Calculated properties

Task: estimate the LDA (VWN) result for In₂NBr (space group R3m, no. 160).
Answer: computed bandgap 0.55 eV

Q: What does LDA give for Al₄ZnCdO₈ (space group F4̄3m, no. 216) (uniaxially strained by +3% along [110])?
A: The computed bandgap is 2.93 eV.

Q: What does r²SCAN give for Ga₂InN₃ (space group I4̄m2, no. 119) (uniaxially strained by +2% along [001])?
A: The computed bandgap is 0.95 eV.

Q: What does PBEsol give for B₅AlN₆ (space group P3m1, no. 156)?
A: The computed bandgap is 3.08 eV.